First-principles data

Task: estimate the MEAM (force field) result for the (11-20) surface of MgAl2 (P-3m1) (4.4 Å film).
Answer: surface energy per unit area 0.7 J m-2

Task: estimate the DFT (PBEsol) result for FeB-type titanium monosilicide(100) (6.5 Å slab).
Answer: surface energy per unit area 2.6 J m-2

Q: What does EAM (force field) give for MoTaW(11-20) (P3m1) (9.1 Å slab)?
A: The surface energy per unit area is 2.3 J m-2.

Q: What does r2SCAN meta-GGA give for the (101) surface of C16 Zr2Ni (I4/mcm) (4.1 Å film) (remark: doubtful: it includes the strain energy of another functional's geometry)?
A: The surface energy per unit area is 1.8 J m-2.

Q: What does DFT (PBEsol) give for the (110) surface of galena (PbS) (Fm-3m) (6.4 Å film)?
A: The surface energy per unit area is 0.7 J m-2.

Task: estimate the DFT (PBE) result for the (10-10) surface of PdCo2 (P-3m1) (9.1 Å film).
Answer: surface energy per unit area 1.9 J m-2

Experimentally, Pt (Fm-3m) has a mean surface energy of 2.28 J/m² (solid at melting point).
Q: What does DFT (PBEsol) give for fcc platinum(001) (9.9 Å slab) (remark: doubtful: it includes the strain energy of another functional's geometry)?
A: The surface energy per unit area is 2.3 J m-2.

Task: estimate the PET-MAD-S 1.6 (machine-learned potential) result for the (110) surface of CaB6 (Pm-3m) (8.8 Å film).
Answer: surface energy per unit area 3.4 J m-2

Q: What does PET-OMat-S (machine-learned potential) give for the (11-20) surface of GaAl2P3 (P3m1) (5.8 Å film)?
A: The surface energy per unit area is 0.9 J m-2.

Q: What does DFT (PBE) give for the (110) face of beta-brass (CuZn) (10.5 Å slab)?
A: The surface energy per unit area is 1.1 J m-2.

Q: What does DFT (PBEsol) give for IrNa4O4(001) (I4/m) (9.4 Å slab)?
A: The surface energy per unit area is 0.5 J m-2.

As measured, Ti (P63/mmc) has a mean surface energy of 1.7 J/m².
Task: estimate the CHGNet 0.3.0 (machine-learned potential) result for α-titanium(0001) (P63/mmc) (11.3 Å slab).
Answer: surface energy per unit area 0.6 J m-2